Task: estimate the PBEsol result for LaRu$_{3}$SiSb (space group P-6m2) (+1.6% uniaxial strain along [1-100], other dimensions held).
Answer: mean nearest-neighbor separation 2.626 Å, distance from silicon to the closest atom in its first coordination shell 2.455 Å and longest Si bond length in the first coordination shell 2.470 Å

Task: estimate the PBE+D3(BJ) result for aluminum thiophosphate (space group I222).
Answer: formation energy per atom -0.65 eV per atom